InAlGe [P63/mmc], pressurized to 6 GPa
functional: GGA-PBE
remark: doubtful
density of states within about 0.2 eV of the Fermi level: 0.424 states/eV per atom

Co3NiSi4 [R3], -4.5% [1-100] uniaxial strain
functional: GGA-PBE
density of states within about 0.2 eV of the Fermi level: 0.402 states/eV per atom

Lu2ZrN2S2 [P-6m2]
functional: vdW-DF-cx
electron effective mass: 0.55 m_e

BaGa2ZrO6 [P4/mmm]
functional: GGA-PBEsol
formation energy: -2.34 eV/atom

cubic KTaO3, -3.6% isotropic strain within the (001) plane
functional: DFT-LDA
lowest optical phonon at the zone centre (negative if imaginary): -194.7 cm⁻¹
mean electronic relative permittivity: 5.362
long-wavelength refractive index (mean over directions): 2.316
birefringence (extraordinary less ordinary index): 0.022
expt.: unstrained KTaO3 (Pm-3m): electronic permittivity = 4.592; unstrained KTaO3 (cubic perovskite, Pm-3m): refractive index = 2.24 (single crystal, paraelectric phase)

ZnGeN2 [P-6m2], at 1 GPa
functional: PBE+D3(BJ)
density of states within about 0.2 eV of the Fermi level: 0.390 states/eV per atom

ScCu2InO4 [P-3m1], -1% [1-100] uniaxial strain
functional: GGA-PBE
mean transverse strain: 0.237 %

InGaPAs [R3m]
functional: HSE
theoretical band gap: 0.87 eV

CuO [P42/mmc], +1.5% biaxial strain in the (001) plane, other dimensions held
functional: revPBE
density of states within about 0.2 eV of the Fermi level: 0.570 states/eV per atom
mean Fermi velocity: 2.902 10⁵ m/s
energy relative to the unstrained cell: 3.626 meV/atom
mean in-plane stress, positive in tension: 3.572 GPa

Mg5ZnO6 [Cmmm], (001) in-plane biaxial strain of +1%, no out-of-plane cell relaxation
functional: GGA-PBEsol
static dielectric constant: 12.7

FeSeS [Pmn21]
functional: PBE+rVV10L
remark: without LO-TO splitting
highest zone-center phonon: 393 cm-1

AlBN2 [R3m], +2% isotropic strain within the (0001) plane
functional: GGA-PBEsol
remark: without LO-TO splitting
highest zone-center phonon: 1018 cm-1

FePtNi6 [Cmcm]
functional: GGA-PBE
remark: doubtful: it includes the strain energy of another functional's geometry
formation energy: -0.06 eV/atom

Ba2LaRuO6 [C2/m], pressurized to 5 GPa
functional: RPBE
remark: doubtful: it includes the strain energy of another functional's geometry
enthalpy relative to the R-3 structure: 0.040 meV/atom

SbScSeTe2, two-dimensional (2D) nanosheet
functional: GGA-PBE
remark: doubtful
electron affinity: 3.58 eV

In6AlP4As3 [R3m], +1% strain along [0001], no Poisson relaxation
functional: GFN1-xTB (tight binding)
energy relative to the unstrained cell: 0.854 meV/atom
uniaxial stress, positive in tension: 1.035 GPa